Computed values

Crystal, Symmetry, System, Theory, Result, measured
SrZn15S16, P21, -, r²SCANh, density 4.03 g/cm³, -
Hf2Tl2N, P-3m1, -, r2SCAN, density 13.57 g/cm³; energy above competing phases 203 meV/atom; cohesive energy 4.95 eV/atom; states at Fermi level 0.65 per eV per atom, -
TcAs2, Im-3m, -, r²SCAN+rVV10, density 8.40 g/cm³; energy above competing phases 108 meV/atom; cohesive energy 4.44 eV/atom; states at Fermi level 0.46 per eV per atom, -
NiCuAl3, I4mm, -, r2SCAN, density 5.13 g/cm³; energy above competing phases 156 meV/atom; cohesive energy 4.17 eV/atom; states at Fermi level 0.39 per eV per atom, -
TaRh4, I4/m, -, r2SCAN, density 13.66 g/cm³; cohesive energy 6.35 eV/atom; states at Fermi level 0.904 per eV per atom, -
CsPd14AgBS2, P3, -, r2SCAN, density 8.71 g/cm³; energy above competing phases 79 meV/atom; cohesive energy 4.06 eV/atom; states at Fermi level 0.83 per eV per atom, -
Sc5As2, Cmcm, -, PBEsol, density 4.49 g/cm³; energy above competing phases 40 meV/atom; states at Fermi level 1.04 per eV per atom, -
Ni(BF4)F, P4/n, -, r²SCAN+U, density 3.60 g/cm³; energy above competing phases -9 meV/atom, -
SrAuO2, C2/m, -, r2SCAN, density 8.31 g/cm³; energy above competing phases 47 meV/atom; cohesive energy 4.39 eV/atom, -
BaIr4Sb12, Im-3, -, r²SCAN+rVV10, density 9.47 g/cm³; energy above competing phases 40 meV/atom; cohesive energy 4.35 eV/atom; states at Fermi level 0.67 per eV per atom, -
LiBa4Ta3N8, P21/c, -, r2SCAN, density 6.93 g/cm³; energy above competing phases 50 meV/atom; cohesive energy 5.75 eV/atom, -
Rh4Pd2Be5, I4/mmm, -, r2SCAN, density 9.14 g/cm³; energy above competing phases 10 meV/atom; cohesive energy 5.05 eV/atom; states at Fermi level 0.50 per eV per atom, -
Tl2WO4, P-3m1, -, r2SCAN, density 7.79 g/cm³; energy above competing phases 10 meV/atom; cohesive energy 5.11 eV/atom, Tl2WO4 (hexagonal): density 7.854 g/cm³
K5TlBi4Se2S8, R-3m, -, r²SCAN+rVV10, density 5.05 g/cm³; cohesive energy 3.26 eV/atom, -
Ga2WN4, Fd-3m, -, r2SCAN, density 8.36 g/cm³; energy above competing phases 238 meV/atom; cohesive energy 5.01 eV/atom, -
Na3CaBiO5, C2/m, -, r²SCAN+rVV10, density 5.16 g/cm³; energy above competing phases 7 meV/atom; cohesive energy 4.16 eV/atom, -
Li2Sr3Y2Mg11N12, C2/m, -, r2SCAN, density 3.75 g/cm³; energy above competing phases 60 meV/atom; cohesive energy 4.05 eV/atom, -
Ti10Hg7N6, R3m, -, PBEsol, density 9.98 g/cm³; energy above competing phases 20 meV/atom; states at Fermi level 0.51 per eV per atom, -
FePd2, I4/mmm, -, r2SCAN, density 10.51 g/cm³; energy above competing phases -8 meV/atom; cohesive energy 4.45 eV/atom; states at Fermi level 0.58 per eV per atom, -
CuAl2SCl5, Pmna, -, r2SCAN, density 2.18 g/cm³; energy above competing phases 65 meV/atom; cohesive energy 3.70 eV/atom, -
α-quartz GeO2, P3121, -, LDA, density 4.48 g/cm³; energy above competing phases 143 meV/atom, "density 4.25 g/cm³ (hexagonal, 298 K)"
Ti2VO5, Cmcm, -, HSE06, density 4.12 g/cm³; energy above competing phases 37 meV/atom, -
Y7ThB16, P6/mmm, -, LDA, density 6.05 g/cm³; energy above competing phases 22 meV/atom; states at Fermi level 0.38 per eV per atom, -
Ni5Al4Si4, P-43m, -, r2SCAN, density 5.08 g/cm³; energy above competing phases 28 meV/atom; cohesive energy 4.86 eV/atom; states at Fermi level 0.34 per eV per atom, -
Ni4CuGa3, Im-3m, -, r2SCAN, density 9.07 g/cm³; energy above competing phases 36 meV/atom; cohesive energy 4.16 eV/atom; states at Fermi level 0.53 per eV per atom, -
AuVO4, C2/c, -, r2SCAN, density 5.56 g/cm³; energy above competing phases 27 meV/atom; cohesive energy 4.72 eV/atom, -
Ca15ZnO16, I41/amd, -, r²SCAN0, density 3.87 g/cm³, -
Au8RuV7O32, Cmm2, -, r²SCAN+U+rVV10, density 6.92 g/cm³, -
Co2GeAs5, P1, no spin, r2SCAN, density 6.77 g/cm³; cohesive energy 3.62 eV/atom; states at Fermi level 0.318 per eV per atom, -
OsSi2, Cmce, -, r2SCAN, density 9.66 g/cm³; energy above competing phases -105 meV/atom; cohesive energy 6.27 eV/atom, "density 9.66 g/cm³ (orthorhombic, X-ray density, X-ray diffraction)"
Ni3Pt2, P4mm, -, r2SCAN, density 14.84 g/cm³; energy above competing phases 46 meV/atom; cohesive energy 5.13 eV/atom; states at Fermi level 1.10 per eV per atom, -
Li3CuHgZnSnSiS8, P2, -, r2SCAN, density 3.78 g/cm³; energy above competing phases 14 meV/atom; cohesive energy 3.52 eV/atom, -